DFT results

Within PBEsol, SrPd5Ge2 (Immm) (at 9 GPa) is found to have a calculated band-gap energy of 0.00 eV.
Within PBEsol+D3, ordered Ga0.5Al0.5P (C2/m) is found to have a V/N of 20.6 Å³/atom.